Na2AgAl13Te20 (P1)
functional: r²SCAN
electronic permittivity by r2SCAN: 6.67

InYSe3 (Cmc21, orthorhombic)
functional: r²SCAN
electronic permittivity by r2SCAN: 6.27

Sn3Zn2Hg2GeP8 (P-4, tetragonal)
functional: r²SCAN
electronic permittivity by r2SCAN: 12.16

HfLuBa2HO5 (Cmcm, orthorhombic)
functional: r²SCAN
electronic permittivity by r2SCAN: 4.28

Ag2Cu2MgCdSi2Te8 (P1)
functional: r²SCAN
electronic permittivity by r2SCAN: 8.85

SnSr2Se3 (C2/c, monoclinic)
functional: r²SCAN
electronic permittivity by r2SCAN: 7.50

BaLiSb (P63/mmc, hexagonal)
functional: r²SCAN
electronic permittivity by r2SCAN: 8.48

CuBiO2 (C2/c, monoclinic)
functional: r²SCAN
electronic permittivity by r2SCAN: 5.48

ScCuS2 (P-3m1, trigonal)
functional: r²SCAN
electronic permittivity by r2SCAN: 7.70

chalcopyrite copper gallium diselenide
functional: r²SCAN
electronic permittivity by r2SCAN: 9.50
experimental value: electronic permittivity = 7.3 (chalcopyrite, from refractive index squared)

chalcopyrite copper aluminum disulfide (I-42d, tetragonal)
functional: r²SCAN
electronic permittivity by r2SCAN: 6.00

Lu3Ba4LiH6O6 (Im-3m, cubic)
functional: r²SCAN
electronic permittivity by r2SCAN: 4.22

In2ZnGeN4 (Pna21, orthorhombic)
functional: r²SCAN
electronic permittivity by r2SCAN: 6.76

Be4ZnSe5 (Cmc21, orthorhombic)
functional: r²SCAN
electronic permittivity by r2SCAN: 5.74

LuBeAlO4 (Pnma)
functional: r²SCAN
electronic permittivity by r2SCAN: 3.34

Si6C6H7 (Cc)
functional: r²SCAN
electronic permittivity by r2SCAN: 3.96

CuPN2 (I-42d, tetragonal)
functional: r²SCAN
electronic permittivity by r2SCAN: 5.99

ThTe2 (P-3m1)
functional: r²SCAN
electronic permittivity by r2SCAN: 7.59

Be3CdHgSe5 (P21, monoclinic)
functional: r²SCAN
electronic permittivity by r2SCAN: 6.60

PdTi7Si16O48 (P2)
functional: r²SCAN
electronic permittivity by r2SCAN: 3.52

orthorhombic indium monosulfide (Pnnm, orthorhombic)
functional: r²SCAN
electronic permittivity by r2SCAN: 8.39

GeSi3C4 (Pmn21, orthorhombic)
functional: r²SCAN
electronic permittivity by r2SCAN: 6.86

HgCaO2 (R-3m, rhombohedral)
functional: r²SCAN
electronic permittivity by r2SCAN: 3.92

RuTeSe (Pbca, orthorhombic)
functional: r²SCAN
electronic permittivity by r2SCAN: 17.04

Al3InSb4 (Pmn21, orthorhombic)
functional: r²SCAN
electronic permittivity by r2SCAN: 10.81

ZrBi2O4Se (P4/mmm, tetragonal)
functional: r²SCAN
electronic permittivity by r2SCAN: 9.45

C2F4 (tetrafluoroethylene) (P21/c, monoclinic)
functional: r²SCAN
electronic permittivity by r2SCAN: 1.93

Zn3MgTeS3 (P3m1, trigonal)
functional: r²SCAN
electronic permittivity by r2SCAN: 5.57

Mg2Cd3TeS4 (I-4m2)
functional: r²SCAN
electronic permittivity by r2SCAN: 5.18

TeF6 (tellurium hexafluoride) (R-3, rhombohedral)
functional: r²SCAN
electronic permittivity by r2SCAN: 2.02

AlNaS2 (I-42d, tetragonal)
functional: r²SCAN
electronic permittivity by r2SCAN: 3.75

Nb6Sr2BaF20 (P21/m, monoclinic)
functional: r²SCAN
electronic permittivity by r2SCAN: 2.82